Q: What does GGA-PBEsol give for rhombohedral Mg$_{2}$SeTe(11$\bar{2}$0) surface [R3m, no. 160] (15.3 Å film)?
A: The surface energy is 0.4 J/m2.

Q: What does r²SCAN give for orthorhombic Sn$_{2}$InPd$_{2}$RhY$_{3}$(110) surface [Amm2, no. 38] (5.3 Å film)?
A: The surface energy is 1.4 J/m2.

Q: What does r²SCAN give for orthorhombic TaCuRb$_{2}$S$_{4}$(100) surface [Fddd, no. 70] (6.9 Å film)?
A: The surface energy is 1.1 J/m2.

Q: What does r²SCAN+D3(BJ) give for tetragonal Ir$_{4}$In$_{2}$CaGe$_{4}$(100) surface [I$\bar{4}$2m, no. 121] (10.3 Å film)?
A: The surface energy is 2.3 J/m2.

Q: What does WC give for hexagonal Sn$_{3}$Pt$_{2}$Sc$_{3}$(10$\bar{1}$0) surface [P$\bar{6}$2m, no. 189] (19.3 Å film) (remark: doubtful: it includes the strain energy of another functional's geometry)?
A: The surface energy is 1.5 J/m2.

Q: What does GGA-PBEsol give for monoclinic yttrium oxide(001) surface [C2/m, no. 12] (22.5 Å film)?
A: The surface energy is 2.3 J/m2.
As measured, Y2O3 (monoclinic, C2/m) has a mean surface energy of 2.78 J/m² (surface enthalpy).

Task: estimate the HISS result for the (010) surface of FrPbSb [C2/m] (9.2 Å film) (remark: doubtful: it includes the strain energy of another functional's geometry).
Answer: surface energy 0.3 J/m2

Q: What does HISS give for orthorhombic Ni$_{2}$Fe(001) surface [Cmcm, no. 63] (8.7 Å film) (remark: doubtful: it includes the strain energy of another functional's geometry)?
A: The surface energy is 1.5 J/m2.